With r2SCAN-D4//ωB97X-D3(BJ), we obtain for the gas-phase dissociative electron attachment e⁻ + BClBr2 → BClBr + Br⁻ (remark: not checked against measurements) a thermodynamic threshold (T = 0 K) of 0.82 eV.
With PBE0-D3(BJ)//ωB97X-D3(BJ), we obtain for the gas-phase dissociative electron attachment e⁻ + Mo(NtBu)2Me2 → Mo(NtBu)2Me + CH3⁻ (remark: not checked against measurements) a thermodynamic threshold (T = 0 K) of 3.00 eV.
With CCSD(T)//ωB97X-D3(BJ), we obtain for the gas-phase dissociative ionization e⁻ + Et2S → CH3CHSCH2CH3 + H⁺ + 2 e⁻ (parent molecule: diethyl sulfide) (remark: not checked against measurements) a thermodynamic threshold (T = 0 K) of 17.52 eV.
Calculations on the gas-phase DEA reaction RuH$_{2}$(PF$_{3}$)$_{2}$ + e⁻ → RuH(PF$_{3}$)$_{2}$ + H⁻ with PBE0-D3(BJ)//ωB97X-D3(BJ) (remark: not checked against measurements) yield a thermodynamic threshold (T = 0 K) of 2.27 eV.
With PBE0-D3(BJ)//ωB97X-D3(BJ), we obtain for the gas-phase ion-pair formation e⁻ + ZrF4(NCMe) → ZrF4⁻ + MeCN⁺ + e⁻ (NCMe: acetonitrile) (remark: not checked against measurements) a thermodynamic threshold (T = 0 K) of 11.96 eV.
Calculations on the appearance of F⁺ from gaseous C$_{2}$H$_{5}$F under electron impact (co-products: C$_{2}$H$_{5}$ + 2 e⁻) (parent molecule: fluoroethane) with PBE0-D3(BJ)//ωB97X-D3(BJ) yield a thermodynamic threshold (T = 0 K) of 22.12 eV.
With B2GP-PLYP-D3(BJ)//ωB97X-D3(BJ), we obtain for the appearance of F⁺ from gaseous GeF(NH$_{2}$)$_{2}$ under electron impact (co-products: Ge(NH$_{2}$)$_{2}$ + 2 e⁻) (remark: not checked against measurements) a thermodynamic threshold (T = 0 K) of 20.63 eV.
With PBE0-D3(BJ)//ωB97X-D3(BJ), we obtain for the gas-phase dissociative ionization e⁻ + Hf(NMe2)(OH)3 → Hf(NMe2)(OH)2 + OH⁺ + 2 e⁻ (remark: not checked against measurements) a thermodynamic threshold (T = 0 K) of 18.40 eV.
Calculations on the gas-phase dissociative ionization e⁻ + RhCp(CO)(py) → Rh(CO)(py)⁺ + Cp + 2 e⁻ (py: pyridine) with B2GP-PLYP-D3(BJ)//ωB97X-D3(BJ) (remark: not checked against measurements; a ground state's spin is unsure) yield a thermodynamic threshold (T = 0 K) of 9.98 eV.
With ωB97M-V//ωB97X-D3(BJ), we obtain for the gas-phase dissociative electron attachment e⁻ + SbFCl2 → SbCl2 + F⁻ (remark: not checked against measurements) a thermodynamic threshold (T = 0 K) of 1.26 eV.
Calculations on the gas-phase ion-pair formation e⁻ + SiH3 → SiH2⁺ + H⁻ + e⁻ with B2GP-PLYP-D3(BJ)//ωB97X-D3(BJ) (remark: not checked against measurements) yield a thermodynamic threshold (T = 0 K) of 11.34 eV.
With B2GP-PLYP-D3(BJ)//ωB97X-D3(BJ), we obtain for the gas-phase dissociative electron attachment e⁻ + MoMeF → MoF⁻ + CH3 (remark: not checked against measurements; a ground state's spin is unsure) a thermodynamic threshold (T = 0 K) of 1.65 eV.